With PBE0@PBE, we obtain for a 2D form of CdZnCl2Br2 (Cm) (2 layers) an E_vac − E_VBM of 8.42 eV. With PBEsol, we obtain for the (110) surface plane of Ga3P2As (Cmc2_1) (7.6 Å film) an E_vac − E_VBM of 5.39 eV. Calculations on the (11-20) surface of 15R-ZnS (R3m) (5.7 Å film) with PBEsol yield an E_vac − E_VBM of 6.13 eV. In experiments on ZnS (phase not stated), the ionisation energy is 7.5 eV. With r2SCAN, we obtain for the (10-10) surface of w-BN (P63mc) (8.8 Å film) an E_vac − E_VBM of 6.54 eV. With PBE, we obtain for the (0001) surface plane of A-type La2O3 (6.0 Å film) an E_vac − E_VBM of 5.54 eV. Calculations on a sheet of 1T-HfS2 (P-3m1) (1 layer) with PBE0@PBE yield an E_vac − E_VBM of 7.24 eV. Calculations on the (100) surface of GaAlN2 (Pmn21) (6.3 Å film) with PBE yield an E_vac − E_VBM of 5.83 eV. With r2SCAN, we obtain for a sheet of MgBrI (P3m1) (2 layers) (remark: doubtful) an E_vac − E_VBM of 6.48 eV.